DFT results

Crystal  Space group  Case  Method  Remark  Result
tetragonal YHfN2  No. 141  -  r2SCAN  -  D_calc 9.50 g/cm^3; formation energy ΔEcp relative to the most competing phases 68 meV per atom; E_coh 6.93 eV atom⁻¹; DOS at EF 0.22 per eV per atom
orthorhombic BeGa2O4  No. 62  (121) surface plane  r2SCAN  -  IP 7.15 eV
hexagonal Rb3RhIrI9  No. 187  (10-10) surface plane, against: TiO2  r2SCAN+rVV10  about 0.5 eV more on a face of like energy  ionisation energy I at the semilocal level 5.27 eV; CBM depth below vacuum (semi-local functional) 4.21 eV
orthorhombic CsPrTeBr2  No. 62  -  r2SCAN+rVV10  -  D_calc 4.80 g/cm^3; formation energy ΔEcp relative to the most competing phases 32 meV per atom
rhombohedral Lu6MgPt7  No. 148  (11-20) surface plane  r2SCAN  -  work function φ 3.59 eV
tetragonal Tl3ScIn2Se6  No. 140  -  HSE06  -  calculated direct gap Eg^dir 1.32 eV; calculated Eg (with SOC) 1.12 eV
tetragonal Mg5Al2Te4Se4  No. 119  -  HSE06  -  calculated direct gap Eg^dir 2.83 eV; calculated Eg (with SOC) 2.65 eV
tetragonal Co3Cu6Ag2Au2Al6  No. 139  -  r2SCAN  -  shear modulus G 62 GPa; E 163 GPa
tetragonal NaTa12Nb4W5TeSe  No. 129  -  r2SCAN  -  degree of elongation of the equilibrium particle shape 1; Wulff shape flatness 5.94; dominant facet family's share of the equilibrium crystal shape (ECS) area 76 %; Wulff-averaged surface energy 0.78 J m⁻²; energy of formation of a 5 nm nanocrystal 0.017 eV atom⁻¹; Wadell sphericity of the Wulff polyhedron 0.56
InO(NO3)  Aem2  -  rev-vdW-DF2  -  volume per atom 13.9 Å³/atom
orthorhombic Hf3Sn2S8  No. 55  -  r2SCAN+rVV10  -  D_calc 5.34 g/cm^3; formation energy ΔEcp relative to the most competing phases 30 meV per atom; E_coh 5.36 eV atom⁻¹
tetragonal Cu2RuSiSe4  No. 121  (101) surface plane  r2SCAN  perhaps lowered by a distortion  γ_surf 0.33 J m⁻²